DFT results

Compound	Space group	Theory	Remark	Result	experimental value
cubic Sc₆Sn₂O	Fm3̄m, #225	r2SCAN	-	largest site-resolved magnetic moment 0.34 μB; magnetic polarization J 0.29 T; abs(P(E_F)) 23 %; magnetic energy difference ΔE = E_other − E_FM (lowest-energy other order) 11 meV per magnetic atom	-
tetragonal Hf₄ZrN₄	I4/m, #87	r2SCAN, for the best-conducting or the mean polarisation	above a zero of ε1 at 3.93 eV that is too damped to count	lowest plasmon energy for the most conductive or the average polarisation 18.89 eV	-
triclinic Cu₂InAlSeS₃	P1, #1	a fit to the RPA's screening (on r2SCAN's bands)	-	range-separation parameter 1.25 Å⁻¹	-
ErNiAl4	Cmcm	r2SCAN	4f moments left out	total magnetic moment per atom 0.00 μB/atom	-
BaLaGa3O7	Cmm2	TASK	-	calculated difference between the minimum direct gap and the fundamental gap with the TASK functional 0.02 eV	-
monoclinic Sc₂SnTe₄	C2/m, #12	r2SCAN	-	mean atomic volume 32.1 A^3/atom	-
tetragonal SrMnPF	P4/nmm, #129	HSE06 with independent particles	-	ion-clamped IPA dielectric constant computed on HSE06 bands 6.09; linear absorption coefficient at a wavelength of 193 nm from HSE06 hybrid-functional bands 85.96 per μm	-
monoclinic Ba₂Mg₃F₁₀(100) surface	C2/m, #12	r2SCAN	-	γ_surf 0.67 J/m²	-
trigonal AlGeTe₃	P3̄1m, #162	r2SCAN+rVV10	-	r2SCAN BTE mean free path Λ_50 at 50% thermal conductivity accumulation at 300 K 44.5 nm; τ_4ph⁻¹/τ_tot⁻¹ for heat-carrying modes (r2SCAN-BTE, T = 300 K) 5.2 %	-
trigonal SrFeIrO₆(112̄1) surface	P312, #149	r2SCAN	-	γ_surf 0.92 J/m²	-
tetragonal ZnMnGa₄S₈	P4̄, #81	Boltzmann equation in r2SCAN+rVV10	-	fractional contribution of intermode tunnelling to κ_ph at T = 300 K from the phonon Boltzmann equation in r2SCAN 1.00 %; average relative linewidth ⟨Γ/ω⟩ at 300 K from the r2SCAN phonon Boltzmann equation 0.90 %	-
trigonal Zr₂O(112̄1) surface	P312, #149	r2SCAN	-	γ_surf 1.81 J/m²	-
rhombohedral Sc₄TiS₈	R3̄m, #166	r2SCAN	-	calculated energy band gap 0.00 eV	-
monoclinic Fe₅Pd₇	C2/m, #12	r2SCAN	-	mean atomic volume 14.0 A^3/atom	-
Li3CuO3	P42/mnm	AMSET (on r2SCAN+U's bands)	-	μ_e in the photodiode 8.2 cm²/(V s); hole mobility in the photodiode 1.3 cm²/(V s)	-
tetragonal Sc₂MgSi₂	P4/mbm, #127	r2SCAN, harmonic	-	lowest zone-center optical phonon frequency from r2SCAN (imaginary modes shown as negative) 155 cm-1; largest vibrational wavenumber at the Brillouin-zone centre (r2SCAN, LO shift omitted) 447 cm-1; r2SCAN frequency of the softest cell-doubling mode (imaginary shown as negative) 104 cm-1; r2SCAN imaginary soft-mode frequency (most negative value, 0 if none) 0 cm-1; maximum phonon energy ħω_max (r²SCAN) 447 cm-1; mean phonon wavenumber at the r²SCAN level 240 cm-1	-
AgIn3Sb2Te2	P-4m2	r2SCANh	-	calculated minimum direct band gap 0.53 eV; density ρ 5.73 g/cm^3; E_compound − E_competing phases 7 meV atom⁻¹	-
tetragonal NaNi₄H₈	I4̄m2, #119	r2SCAN	-	mean atomic volume 8.2 A^3/atom	-
trigonal Ge₃TeSe₂	P3m1, #156	r2SCAN+rVV10	-	lattice thermal conductivity along the a axis at 300 K from the Boltzmann transport equation with r2SCAN 2.55 W/m·K; lattice thermal conductivity along the b axis at 300 K (BTE, r2SCAN) 2.55 W/m·K; lattice thermal conductivity κ_L in the c direction at 300 K from the phonon BTE with the r2SCAN functional 1.23 W/m·K; r2SCAN BTE mean free path Λ_50 at 50% thermal conductivity accumulation at 300 K 7.9 nm; isotopically pure average lattice thermal conductivity at 300 K (r2SCAN, BTE) 2.14 W/m·K; τ_4ph⁻¹/τ_tot⁻¹ for heat-carrying modes (r2SCAN-BTE, T = 300 K) 10.4 %	-
scheelite-type samarium orthoarsenate	-	r2SCAN	4f levels left out	calculated energy band gap 4.96 eV	-
hexagonal Ba₄Nb₂O₉	P6₃/m, #176	HSE06	-	calculated minimum direct band gap 5.22 eV; density ρ 5.52 g/cm^3; E_compound − E_competing phases -23 meV atom⁻¹	-
monoclinic AcSiSe₃	P2₁/c, #14	r2SCAN	-	mean atomic volume 28.1 A^3/atom	-
rock-salt baria	Fm3̄m, #225	PBE0	-	high-frequency dielectric constant 3.66; lowest optical phonon frequency ω_opt(Γ) 100 cm-1; max. Gamma-point phonon frequency (incl. LO/TO splitting) 410 cm-1	electronic permittivity 4 (298 K)
red zinc diphosphide	-	strained cells' stresses (r2SCAN)	-	longitudinal elastic stiffness given to AMSET 141 GPa	-